Computed values

At the PBE0 level, BaSc₂TiO₆ (R32, No. 155) (external pressure of 10 GPa) shows a computed smallest direct gap of 4.205 eV.
At the PBE+D3(BJ) level, WMoS₂Se₂ (P3m1, No. 156) (+1% strain applied along the [112̄0] axis) shows a strain energy E_s of 1.129 meV atom⁻¹ and a σ (uniaxial, tension positive) of 2.011 GPa.
According to DFT-r2SCAN, hcp Hf (P6₃/mmc, No. 194) (-1.5% equibiaxial strain in (101̄0)) has an average DOS within approximately ±0.2 eV of the Fermi level of 0.654 states/eV per atom, a Fermi-surface average of v_F of 4.719 10⁵ m/s, a strain energy E_s of 6.880 meV atom⁻¹ and an average in-plane normal stress (+ tensile, − compressive) of -3.475 GPa.
At the DFT-r2SCAN level, Hg₂SSe (P3m1, No. 156) (+2% strain applied along the [0001] axis) shows a lowest zone-centre optic mode frequency (negative when imaginary) of 19.97 cm⁻¹.
At the PBE+U level, honeycomb layered Na₃BiNi₂O₆ shows a net magnetic moment μ of 0.33 μ_B/atom.
At the WC level, a two-dimensional (2D) nanosheet of CdSeMoO₆ shows a hole effective mass m_h* harmonically averaged over directions of 2.071 m_0.
At the DFT-PBE level, RhCo (P-3m1) (-1% uniaxial strain along [11-20]) shows a net magnetic moment μ of 0.00 μ_B/atom.
At the DFT-PBEsol level, a two-dimensional (2D) nanosheet of Si₂AsP (-1% equibiaxial in-plane strain) shows a computed smallest direct gap of 1.789 eV.